{"formula": "amorphous HfO2 with 6.7 OH per nm²", "case": "reaction [C4H9S]* + HfCp(OMe)3 → OMe* + [C4H9S]Hf(C5H5)(OMe)2 (HfCp(OMe)3 = (cyclopentadienyl)trimethoxohafnium) at a full inhibitor layer of butanethiol (bound by BuSH + OH* → C4H9S* + H2O; 3.3 per nm²), less one molecule per cell,, 1.19 nm² cell", "xc": "rev-vdW-DF2//r2SCAN+rVV10", "remark": "not checked against measurements; one patch of a glass that a learned potential made", "overall reaction energy, separated reactants to separated products [eV]": 1.16}
{"formula": "amorphous SiO2 with 4.1 OH per nm²", "case": "reaction O-H* + Mn(EtCp)2 → O-Mn(EtCp)* + EtCpH (Mn(EtCp)2 = bis(ethylcyclopentadienyl)manganese), 1.45 nm² cell", "xc": "r2SCAN+rVV10", "remark": "not checked against measurements; one patch of a glass that a learned potential made; the gas's spin state is unsure; the slab has a lower form", "energy of the adsorbed products relative to the separated reactants [eV]": -1.74, "overall reaction energy, separated reactants to separated products [eV]": -0.40, "annealed-surface reaction energy, separated reactants to separated products [eV]": -0.69}
{"formula": "TiN(111), with a full layer of O in the places of the next N, and H on one O in three", "case": "reaction Ru(PhEt)(Et-chd) → Ru(PhEt)* + Et-chd (with further changes of bonds; Ru(PhEt)(Et-chd) = (1-ethyl-1,4-cyclohexadiene)(ethylbenzene)ruthenium), 0.93 nm² cell", "xc": "RPBE//r2SCAN+rVV10", "remark": "not checked against measurements; other bonds change too", "overall reaction energy, separated reactants to separated products [eV]": 1.06}
{"formula": "bare (0001) face of ruthenium", "case": "reaction Ru(EtCp)2 → C14H17Ru* + H* (by C-H scission; Ru(EtCp)2 = bis(ethylcyclopentadienyl)ruthenium) at a full inhibitor layer of 1-hexene (bound by BuCHCH2 → C6H11* + ½ H2; 4.4 per nm²), less one molecule per cell,, surface cell area 1.57 nm²", "xc": "optB88-vdW//r2SCAN+rVV10", "remark": "not checked against measurements", "energy of the adsorbed products relative to the separated reactants [eV]": -0.93}